Simulation summary

crystal & system & functional & remark & result \\
\hline
AlN(10-10) with 1 ML NH2 atop surface Al and 1 ML H atop surface N (one per site) & band of the Al-N stretch of NH bonded to Al and Hf (one mode per cell) at the reacting site after the step N-H* + Hf(NMe2)4 → N-Hf(NMe2)3* + HNMe2, cell area 0.9 nm² & r²SCAN+rVV10 & the product may have lower forms & mean length of the stretching bonds 1.812 Å \\
a-SiO2 (4.1 OH/nm²) & band of the Si-O stretch of O bonded to Mo and Si (mixed with the Si-O stretch of OH bonded to Si; 2 modes per cell) at the reacting site after the step O-H* + (O)2MoCl3* → (O)3MoCl2* + HCl (earlier: MoCl5 binds at O-H and loses Cl as HCl, then the grafted group loses Cl as HCl to another O-H), cell area 1.5 nm² & r²SCAN+rVV10 & one small patch, and a learned potential made the glass; the product may have lower forms & mean length of the stretching bonds 1.634 Å; Cartesian force constant between the bond's two atoms (along the bond) 22.7 eV/Å²; share of the named motion in the band 43 % \\
(0001) surface of β-Si3N4 bearing 6.0 OH and 6.0 NH per square nanometer & band of the Si-O stretch of OH bonded to Si (3 modes per cell) at the reacting site before the step O-H* + HfCl4 → O-HfCl3* + HCl, cell area 1.5 nm² & r²SCAN+rVV10 & - & mean length of the stretching bonds 1.632 Å; Cartesian force constant between the bond's two atoms (along the bond) 26.1 eV/Å²; share of the named motion in the band 73 % \\
otherwise H-passivated (110) surface of Si & band of the antisymmetric B-H stretch of BH2 bonded to Ge (one mode per cell) at the reacting site after the step BH3(g) → BH2* + H* (at two bonded surface atoms (bare Ge and bare Ge)), cell area 1.3 nm² & r²SCAN+rVV10 & the product may have lower forms & mean length of the stretching bonds 1.190 Å; Cartesian force constant between the bond's two atoms (along the bond) 22.7 eV/Å² \\
clean Ir(111) surface & band of the Ir-H stretch of IrH bonded to 9 Ir (2 modes per cell) at the reacting site after the step H2 → H* + H* (H2 dissociates at a bond to H), cell area 1.0 nm² & r²SCAN+rVV10 & the product may have lower forms & mean length of the stretching bonds 1.591 Å; Cartesian force constant between the bond's two atoms (along the bond) 16.6 eV/Å² \\
OH-terminated 4H-SiC(0001) (one OH per surface Si atom) & band of the O-H stretch of weakly hydrogen-bonded OH bonded to Si (6 modes per cell) at the reacting site after the step O-H* + MoO2Cl2 → O-MoO2Cl* + HCl, cell area 1.0 nm² & PBEsol & an idealized termination; the product may have lower forms & mean length of the stretching bonds 0.984 Å \\
zincblende ZnS(110) surface with one H2S adsorbed per surface Zn atom and 1/3 of the molecules dissociated to SH + H & band of the S-H stretch of weakly hydrogen-bonded SH2 bonded to Zn (one mode per cell) at the reacting site after the step S-H* + HfCl4 → S-HfCl3* + HCl, cell area 1.2 nm² & r²SCAN+rVV10 & the product may have lower forms & mean length of the stretching bonds 1.361 Å; Cartesian force constant between the bond's two atoms (along the bond) 21.5 eV/Å²; hydrogen-bond length from H to S 2.45 Å \\
a-HfO2 (6.7 OH/nm²) & band of the O-H stretch of weakly hydrogen-bonded OH bonded to two Hf (the lower in wavenumber of 2 such; one mode per cell) at the reacting site before the step O-H* + O-HfCl3* → (O)2HfCl2* + HCl (earlier: HfCl4 binds at O-H and loses Cl as HCl), cell area 1.2 nm² & PBEsol & one small patch, and a learned potential made the glass & mean length of the stretching bonds 0.984 Å \\
a-Al2O3 (7.2 OH/nm²) & band of the Hf-Cl stretch of Cl bonded to Hf (one mode per cell) at the reacting site after the step O-H* + HfCl4 → O-HfCl3* + HCl, cell area 1.1 nm² & r²SCAN+rVV10 & one small patch, and a learned potential made the glass; other bonds also changed, which the equation doesn't show; the product may have lower forms & mean length of the stretching bonds 2.361 Å; Cartesian force constant between the bond's two atoms (along the bond) 12.1 eV/Å² \\
Si0.5Ge0.5(100), dimers OH-terminated on Si and H-terminated on Ge, alternating sides along the row & band of the antisymmetric Si-O stretch of O bonded to two Si (one mode per cell) at the reacting site after the step O-H* + SiMe3(NMe2) → O-SiMe3* + HNMe2, cell area 1.2 nm² & PBEsol & one random arrangement of the alloy; the product may have lower forms & mean length of the stretching bonds 1.652 Å \\
clean anatase TiO2(101) & band of the symmetric Mo-O stretch of O bonded to Mo and Ti (one mode per cell) at the reacting site after the step MoO2Cl* → MoO2* + Cl* (earlier: MoO2Cl2 dissociates at its bond to Cl), cell area 1.2 nm² & r²SCAN+rVV10 & the product may have lower forms & mean length of the stretching bonds 1.799 Å; Cartesian force constant between the bond's two atoms (along the bond) 27.8 eV/Å²; share of the named motion in the band 75 % \\
clean (-111) surface of ZrO2 in the monoclinic phase & band of the Mo-O stretch of O bonded to Mo and Zr (the higher in wavenumber of 2 such; one mode per cell) at the reacting site after the step MoO2Cl2 → MoO2Cl* + Cl*, cell area 1.3 nm² & r²SCAN+rVV10 & the product may have lower forms & mean length of the stretching bonds 1.723 Å; Cartesian force constant between the bond's two atoms (along the bond) 40.7 eV/Å² \\
bare Rh(111) & band of the Mo-Cl stretch of Cl bonded to Mo (one mode per cell) at the reacting site after the step MoO2Cl2 → MoO2Cl* + Cl*, 1.0 nm² cell & r²SCAN+rVV10 & the product may have lower forms & mean length of the stretching bonds 2.263 Å; Cartesian force constant between the bond's two atoms (along the bond) 14.2 eV/Å² \\
clean Co(0001) surface & band of the Co-O stretch of O bonded to three Co and Mo (mixed with the Mo-O stretch of O bonded to three Co and Mo; one mode per cell) at the reacting site after the step MoOCl4 → MoOCl3* + Cl*, cell area 0.8 nm² & r²SCAN+rVV10 & the product may have lower forms & mean length of the stretching bonds 1.973 Å; Cartesian force constant between the bond's two atoms (along the bond) 5.4 eV/Å²; share of the named motion in the band 61 % \\
clean Cu(111) surface & band of the C-H stretch of CH bonded to two C and Cu (4 modes per cell) at the reacting site after the step RuCp2 → Ru(C5H5)* + C5H5*, cell area 0.9 nm² & r²SCAN+rVV10 & the product may have lower forms & mean length of the stretching bonds 1.084 Å; Cartesian force constant between the bond's two atoms (along the bond) 32.8 eV/Å² \\
GaAs(110) with 1 ML OH atop surface Ga and 1 ML H atop surface As (one per site) & band of the O-H stretch of weakly hydrogen-bonded OH bonded to Ga (one mode per cell) at the reacting site after the step O-H* + SiMe3(NMe2) → O-SiMe3* + HNMe2, cell area 1.4 nm² & PBEsol & the product may have lower forms & mean length of the stretching bonds 0.976 Å \\
clean Mo(110) surface & band of the C-H stretch of CH3 bonded to Mo and Si (the higher in wavenumber of 2 such; 2 modes per cell) at the reacting site after the step SiMe3(NMe2) → SiMe3* + NMe2*, cell area 1.1 nm² & r²SCAN+rVV10 & the product may have lower forms & mean length of the stretching bonds 1.094 Å; Cartesian force constant between the bond's two atoms (along the bond) 30.1 eV/Å² \\
bare amorphous InGaZnO4 & band of the Al-O stretch of O bonded to Al and Ga (mixed with the Ga-O stretch of O bonded to Al and Ga; one mode per cell) at the reacting site after the step AlMe2* → AlMe* + Me* (earlier: AlMe3 monomer dissociates at its bond to Me), 1.2 nm² cell & r²SCAN+rVV10 & one small patch, and a learned potential made the glass; the product may have lower forms & mean length of the stretching bonds 1.690 Å; Cartesian force constant between the bond's two atoms (along the bond) 24.4 eV/Å²; share of the named motion in the band 71 % \\
Ru(0001) with 0.25 ML of O in hcp hollows, (2×2) & band of the antisymmetric Pt-C stretch of CH3 bonded to Pt (one mode per cell) at the reacting site after the step Pt(MeCp)Me3 → Pt(MeCp)Me2* + Me*, cell area 1.0 nm² & PBEsol & the product may have lower forms & mean length of the stretching bonds 2.076 Å \\
hydroxyl-covered (0001) facet of hexagonal-phase La2O3 (10.0 OH/nm²) & band of the Hf-O stretch of O bonded to Hf and three La (mixed with the skeletal bend at La bonded to eight O; one mode per cell) at the reacting site after the step O-HfCl3* + H2O → O-HfCl2(OH)* + HCl (earlier: HfCl4 binds at O-H and loses Cl as HCl), cell area 1.2 nm² & rev-vdW-DF2 & one of several forms of this termination; the product may have lower forms & mean length of the stretching bonds 1.974 Å \\